crystal, space group, system, functional, remark, result
SnHfS3, Pnma, "S_i defect, in the growth that favours it most", r2SCAN+rVV10 with HSE06 band edges, further charges may be stable, formation energy E_f of the defect with charge 0 for a Fermi level at the top of the valence band 1.89 eV; formation energy E_f of the defect with charge -1 for a Fermi level at the top of the valence band 3.47 eV; formation energy E_f of the defect with charge -2 for a Fermi level at the top of the valence band 4.45 eV
ZrSi2O6, C2/c, "Al_Zr defect, in the growth that favours it most", r2SCAN with HSE06 band edges, -, formation energy E_f of the defect with charge +2 for a Fermi level at the top of the valence band 2.63 eV; formation energy E_f of the defect with charge +1 for a Fermi level at the top of the valence band 2.16 eV; formation energy E_f of the defect with charge 0 for a Fermi level at the top of the valence band 2.14 eV; formation energy E_f of the defect with charge -1 for a Fermi level at the top of the valence band 3.67 eV
AlAgSeS, Cc, "Si_Al defect, in the growth that favours it most", r2SCAN with HSE06 band edges, -, formation energy E_f of the defect with charge +1 for a Fermi level at the top of the valence band -0.73 eV; formation energy E_f of the defect with charge -1 for a Fermi level at the top of the valence band 4.13 eV
Al2Ca3Si3O12, Ia-3d, "N_O defect, in the growth that favours it most", r2SCAN with HSE06 band edges, -, formation energy E_f of the defect with charge +3 for a Fermi level at the top of the valence band -0.30 eV; formation energy E_f of the defect with charge +2 for a Fermi level at the top of the valence band -0.45 eV; formation energy E_f of the defect with charge +1 for a Fermi level at the top of the valence band 0.59 eV; formation energy E_f of the defect with charge 0 for a Fermi level at the top of the valence band 2.28 eV; formation energy E_f of the defect with charge -1 for a Fermi level at the top of the valence band 5.53 eV
Mg2Ga2SeS4, P-3m1, "interstitial H, in the growth that favours it most", r2SCAN+rVV10 with HSE06 band edges, -, formation energy E_f of the defect with charge +1 for a Fermi level at the top of the valence band 0.77 eV; formation energy E_f of the defect with charge -1 for a Fermi level at the top of the valence band 2.60 eV
AuOF, R-3, "O_F defect, in equilibrium with the phases into which the crystal would decompose", r2SCAN with HSE06 band edges, further charges may be stable, formation energy E_f of the defect with charge 0 for a Fermi level at the top of the valence band 1.52 eV; formation energy E_f of the defect with charge -1 for a Fermi level at the top of the valence band 4.74 eV
Tb3CuSnS7, P63, "Tb vacancy, in the growth that favours it most", r2SCAN with HSE06 band edges, -, formation energy E_f of the defect with charge +1 for a Fermi level at the top of the valence band 2.52 eV; formation energy E_f of the defect with charge 0 for a Fermi level at the top of the valence band 3.63 eV; formation energy E_f of the defect with charge -2 for a Fermi level at the top of the valence band 4.65 eV; formation energy E_f of the defect with charge -3 for a Fermi level at the top of the valence band 5.88 eV
stannite-type SnCdCu2Se4, -, "F_Se defect, in the growth that favours it most", r2SCAN with HSE06 band edges, further charges may be stable, formation energy E_f of the defect with charge +1 for a Fermi level at the top of the valence band 0.73 eV; formation energy E_f of the defect with charge -1 for a Fermi level at the top of the valence band 2.12 eV